When the gas-phase reaction Ru(CH2CHCH2)2(cod) → Ru(cod) + CH2CHCH2CH2CHCH2 (cod: 1,5-cyclooctadiene) is calculated with CCSD(T)//PBE0-D3(BJ) (remark: the same calculation in ωB97M-V missed its lab check on main-group barriers; the saddle lies below the separated products), the Eyring activation enthalpy at 298 K (single step) is 245.5 kJ/mol.
We ran r2SCAN+rVV10//rev-vdW-DF2 on decomposition of surface-bound RuH₂(PF₃) to RuH₂* and PF₃* on Ru/Si-terminated CsCl-type RuSi (110) (remark: this method puts whole depositions too far uphill) and found that its reaction energy relative to isolated adsorbed species, without coadsorbate interactions is 0.20 eV.